Simulation summary

[r²SCAN+rVV10] Ag adatom on free-standing monolayer InSe (remark: not checked against measurements): binding energy of the free neutral atom to the sheet (positive if bound) = 0.94 eV
[HSE06] Mo adatom on free-standing monolayer MoSi2N4 (remark: not checked against measurements): binding energy of the free neutral atom to the sheet (positive if bound) = 0.01 eV
[r²SCAN+rVV10] adsorbed nickel atom on freestanding single-layer MoS2 (2H phase) under a biaxial tensile strain of 2% (remark: not checked against measurements): binding energy of the free neutral atom to the sheet (positive if bound) = 3.36 eV